Computed values

SrSn3Se4 (Cmmm) by GGA-PBEsol → V/N 27.4 Å³/atom
Hf2GeN4 (I-42d), +2.4% uniaxial strain along [001] by GGA-PBEsol → V/N 12.7 Å³/atom
Ga4InSb5 (Imm2) by r²SCAN0 → V/N 29.4 Å³/atom
Ta3TiV2N6 (P-6) by PET-OMAD-S (machine-learned potential) → V/N 10.3 Å³/atom